Computed values

zinc nitrate (R-3) by DFT-r2SCAN → elastic constant (C11) 70.0 GPa, elastic constant (C12) 29.9 GPa, elastic constant (C13) 28.0 GPa, elastic constant (C33) 94.1 GPa, elastic constant (C44) 13.9 GPa, elastic constant (C14) -4.3 GPa
Zr3NiGe3 (C2/m) by DFT-r2SCAN → resistivity times mean free path along worst axis 31.8 ×10⁻¹⁶ Ω m²